Simulation summary

According to r2SCAN meta-GGA, LiScAlBiO6 (R3) has a total (electronic + ionic) dielectric constant of 14.3.
According to DFT (PBEsol), CsKO (R3m) (remark: doubtful) has a total (electronic + ionic) dielectric constant of 9.0.
At the DFT (PBEsol) level, RbK2LaBr6 (R3) (+1% biaxial strain parallel to (0001)) shows a total (electronic + ionic) dielectric constant of 5.8.
At the DFT (PBEsol) level, TiGeO4 (I-4m2) (-1.2% biaxial strain parallel to (110)) shows a total (electronic + ionic) dielectric constant of 17.2.
According to r2SCAN meta-GGA, LiBSe2 (I-42d) (at p = 3 GPa) has a total (electronic + ionic) dielectric constant of 7.6.
According to r2SCAN meta-GGA, ScZn2SbS3O3 (P1) has a total (electronic + ionic) dielectric constant of 19.0.
According to DFT (PBEsol), SbAlO3 (R3m) has a total (electronic + ionic) dielectric constant of 19.4.
At the r2SCAN meta-GGA level, MgZnCd2Te4 (Cm) (+1.5% biaxial strain parallel to (010)) shows a total (electronic + ionic) dielectric constant of 10.0.
At the DFT (PBEsol) level, SrGeO2 (Pmmn) shows a total (electronic + ionic) dielectric constant of 7.7.
At the r2SCAN meta-GGA level, Sr2AlNbO6 (I4/m) (under uniaxial strain of +1.2% in the [110] direction) (remark: doubtful) shows a total (electronic + ionic) dielectric constant of 26.9. As measured, unstrained Sr2AlNbO6 (Fm-3m) has a static permittivity of 25 (ceramic, microwave frequency).
At the DFT (PBEsol) level, orthorhombic LaGaO3 (Pnma) (+0.75% biaxial strain parallel to (001)) shows a total (electronic + ionic) dielectric constant of 27.5. When unstrained LaGaO3 (distorted perovskite, Pnma) is measured, the static permittivity is 25.
At the r2SCAN meta-GGA level, Cs3H2F (Immm) shows a total (electronic + ionic) dielectric constant of 9.0.
At the r2SCAN meta-GGA level, RbLiHfF6 (P312) shows a total (electronic + ionic) dielectric constant of 5.6.
At the DFT (PBEsol) level, Rb4SSe (P4/mmm) (+1% (001) biaxial strain, out-of-plane dimension fixed) shows a total (electronic + ionic) dielectric constant of 6.4.
According to r2SCAN meta-GGA, Tl2CdPbBr6 (R3) has a total (electronic + ionic) dielectric constant of 16.8.
At the r2SCAN meta-GGA level, CsRb2MgBr5 (Immm) shows a total (electronic + ionic) dielectric constant of 6.5.
According to DFT (PBEsol), InGaS2 (Pmn21) has a total (electronic + ionic) dielectric constant of 17.2.
According to r2SCAN meta-GGA, Cs2TiBr5I (I4mm) (-0.5% biaxial strain in the (110) plane) has a total (electronic + ionic) dielectric constant of 7.4.
At the DFT (PBEsol) level, ZnTiO3 (P-1) (+2% (001) biaxial strain, out-of-plane dimension fixed) shows a total (electronic + ionic) dielectric constant of 36.9. When unstrained ZnTiO3 (ilmenite, R-3) is measured, the static permittivity is 21 (ceramic, microwave, about 10 GHz).
At the PBEsol+D3(BJ)-ATM level, chalcopyrite MgSiAs2 (remark: doubtful) shows a total (electronic + ionic) dielectric constant of 12.3.
At the r2SCAN meta-GGA level, SrCa2TeO6 (R-3) shows a total (electronic + ionic) dielectric constant of 11.3.
At the DFT (PBEsol) level, InAlP2 (R3m) (+3% biaxial strain in the (11-20) plane, other dimensions held) (remark: doubtful) shows a total (electronic + ionic) dielectric constant of 12.9.
According to DFT (PBEsol), Cu2GaAlO4 (Pnnm) has a total (electronic + ionic) dielectric constant of 10.1.
At the r2SCAN meta-GGA level, Rb2La2SSe3 (P3m1) shows a total (electronic + ionic) dielectric constant of 11.7.
At the DFT (PBEsol) level, CsRb3Ca4As2Sb2 (I4mm) shows a total (electronic + ionic) dielectric constant of 12.5.
According to DFT (PBEsol), N2H8AtCl (F-43m) has a total (electronic + ionic) dielectric constant of 12.5.
According to DFT (PBEsol), Ag2PbO2 (C2/c) (+1.2% biaxial strain parallel to (010)) has a total (electronic + ionic) dielectric constant of 13.9.
According to DFT (PBEsol), AuAlSeS (P2) (remark: doubtful) has a total (electronic + ionic) dielectric constant of 13.9.
According to DFT (PBEsol), Mg3V2O8 (Cmce) (-0.5% biaxial strain parallel to (001)) has a total (electronic + ionic) dielectric constant of 9.3. In experiments on unstrained Mg3V2O8 (Cmce), the static permittivity is 9.4 (ceramic, microwave frequency).
At the r²SCAN+D3(BJ)-ATM level, CuGaC4P2N2 (Cmm2) (remark: doubtful: it relaxed to a cell whose proportions differ from the given one's by over 8%) shows a total (electronic + ionic) dielectric constant of 3.9.
According to r2SCAN meta-GGA, SrTiO3 (R-3) (+3% biaxial strain parallel to (10-10)) has a total (electronic + ionic) dielectric constant of 18.7. In experiments on unstrained SrTiO3 (cubic, Pm-3m), the static permittivity is 310.
At the r2SCAN meta-GGA level, ZnIn2HfO6 (R3) (at the lattice parameters of ZnIn2GeO6) shows a total (electronic + ionic) dielectric constant of 12.9.